Computed values

Crystal  Symmetry  System  Functional  Remark  Result
triclinic O₆ScV₂  P-1  double counting: following, bands: r2scan, kelvin: 600, wavelength: 633  r²SCAN+DMFT at 600 K with no U on the anions  -  633 nm optical reflectivity within DMFT 16 %; DMFT absorption coefficient at 633 nm 1.0 per μm; photon energy at which an insulator's DMFT absorption coefficient reaches 5 μm⁻¹ 0.7 eV; solar-weighted absorptance of the 200-nm-thick insulator film from dynamical mean-field theory 48 %
rhombohedral F₆NiRu  R-3  double counting: following, bands: r2scan, kelvin: 1000, wavelength: 633  r²SCAN+DMFT at 1000 K with no U on the anions  -  633 nm optical reflectivity within DMFT 8 %; DMFT absorption coefficient at 633 nm 1.2 per μm; photon energy at which an insulator's DMFT absorption coefficient reaches 5 μm⁻¹ 3.2 eV; solar-weighted absorptance of the 200-nm-thick insulator film from dynamical mean-field theory 21.8 %
orthorhombic CuNa₂O₂  Cmc2₁  double counting: fixed, bands: r2scan, kelvin: 600, wavelength: 633  r²SCAN+DMFT at 600 K with no U on the anions and a fixed double counting  as a metal, which may be false  633 nm optical reflectivity within DMFT 13 %